Calculated properties

compound, functional, remark, result
K2PtS2(001) with a HoHg(100) overlayer, r2SCAN+rVV10, this method failed a lab check: work of separation, work of separation 0.710 J/m^2
P-62m Pt2Ge(10-10) on P-421c Pd4S(100), r2SCAN+rVV10, -, work of separation 3.23 J/m^2; shortest nearest-neighbour distance across the interface 2.39 Å; work function of the film minus that of the substrate 0.227 eV
Al(100)/ML PtSe2, r2SCAN+rVV10, -, work per unit area to rigidly separate the interface 0.576 J/m^2; interfacial spacing 2.55 Å; work function Φ of the contact 4.41 eV; sheet-induced vacuum level shift 0.517 eV
Sb2Te3(0001) with a MoP2(111) overlayer, r2SCAN+rVV10, -, shortest nearest-neighbour distance across the interface 2.90 Å; interface dipole Δ 0.399 eV